Computed values

Crystal & Case & Method & Remark & ¹⁷⁷Hf isotropic hyperfine parameter a$_{iso}$ [MHz] & ¹⁷⁷Hf anisotropic hyperfine parameter b (A∥ = a + 2b) [MHz] \\
\hline
m-HfO$_2$ & F$_\text{O}$–F$_\text{i}$ pair, charge -1, spin 1/2, on the O site with 3 Hf at a mean 2.08 Å, about C1 symmetry, nucleus: Hf with 7 O at 2.04 to 2.21 Å, 4.06 Å from the atom with the most spin & PBEsol on HSE06 geometries & hardly checked against measurements for such a metal; the orbital term is left out, and may be large; the isotropic part lacks core polarization & 23.0 & -0.89 \\